DFT results

MoNi2Si2 [P21/c]; r²SCAN; formation energy: -0.47 eV/atom
Al4CoFe3 [P4/mmm, tetragonal]; r²SCAN; density: 5.66 g/cm³; energy above competing phases: 15 meV/atom; cohesive energy: 4.44 eV/atom; states at Fermi level: 0.23 per eV per atom
AlInNi2O5 [P-6m2, hexagonal]; r2SCAN+U; calculated least direct gap: 0.33 eV
MgO5Ta2 [Cmcm, orthorhombic]; r²SCAN; net magnetic moment: 0.00 μB/atom
AuO6V3 [P21/c, monoclinic]; r2SCAN+U; density: 6.54 g/cm³; energy above competing phases: 68 meV/atom; states at Fermi level: 0.10 per eV per atom
SbAsS3 [Pnma]; r2SCAN+rVV10; net magnetic moment: 0.00 μB/atom
Al3N4Y [Cm, monoclinic]; r²SCAN; bulk modulus: 168 GPa
BaN2 [P42/mnm, tetragonal]; r²SCAN; density: 4.57 g/cm³; cohesive energy: 4.49 eV/atom
Al2HfN3 [P-3m1, trigonal]; r²SCAN; volume: 11.1 Å³/atom
AlBN2 [R-3m]; r²SCAN; calculated band gap: 3.30 eV
Ga3S4 [P1, triclinic]; r2SCAN+rVV10; density: 3.67 g/cm³; energy above competing phases: 39 meV/atom; cohesive energy: 3.82 eV/atom
BFe2Mn (111) [Pnma, orthorhombic]; PBEsol; surface energy: 3.31 J/m2
HfO2 [Pnma, orthorhombic]; r2SCAN+rVV10; formation energy: -3.83 eV/atom; vs experiment: HfO2 (phase not stated): formation enthalpy = -1114 kJ/mol (298 K)
Ca2GaN3Sn [P21/m, monoclinic]; r²SCAN; formation energy: -0.71 eV/atom
BrCs3FFeI4 [Pc, monoclinic]; r2SCAN+U; density: 4.09 g/cm³
Ge2Bi5 [P21/m]; r2SCAN+rVV10; density: 8.69 g/cm³; energy above competing phases: 39 meV/atom; cohesive energy: 2.94 eV/atom; states at Fermi level: 0.08 per eV per atom
BaF11Mn3Ru [P63, hexagonal]; r²SCAN (remark: the magnetic order is undecided); net magnetic moment: 0.25 μB/atom
BaSbTe4Zn [P2/c, monoclinic]; r²SCAN; volume: 37.5 Å³/atom
O6Sc2SiSr [P4/nmm, tetragonal]; r²SCAN; volume: 10.8 Å³/atom
AgAuO2Pt [C2/m, monoclinic]; r²SCAN; density: 13.03 g/cm³; cohesive energy: 3.90 eV/atom; states at Fermi level: 0.162 per eV per atom
FeLi2O3 [C2/c, monoclinic]; r2SCAN+U; net magnetic moment: 0.00 μB/atom
pseudowollastonite-type BaGeO3; HSE06; calculated least direct gap: 5.47 eV; density: 4.67 g/cm³; energy above competing phases: -57 meV/atom; vs experiment: BaGeO3 (hexagonal): density = 4.73 g/cm³
LiCdBi [F-43m]; r2SCAN+rVV10; density: 7.02 g/cm³; cohesive energy: 2.11 eV/atom; states at Fermi level: 0.022 per eV per atom
W2FeB2 [Immm]; r²SCAN; volume: 10.3 Å³/atom
N2Ta2Zr (01-18) [R-3m, rhombohedral]; PBEsol; work function: 3.70 eV
LiO2Sm [Pnma, orthorhombic]; r2SCANh; formation energy: -3.09 eV/atom
InO4Ru [R-3m, rhombohedral]; r²SCAN (remark: the magnetic order is undecided); net magnetic moment: 0.17 μB/atom
Ge2HfN5Sc [C2/m, monoclinic]; r²SCAN; net magnetic moment: 0.00 μB/atom
Co2NiO6Sn [Pc, monoclinic]; r2SCAN+U+rVV10; density: 6.91 g/cm³; energy above competing phases: 113 meV/atom
LaCr2Th2N6 [I4/mmm], (101) surface; PBEsol; work function: 3.46 eV
Cu2HfO5 [P1, triclinic]; r²SCAN; net magnetic moment: 0.00 μB/atom
MoO [P-1, triclinic], no spin; r²SCAN; volume: 12.0 Å³/atom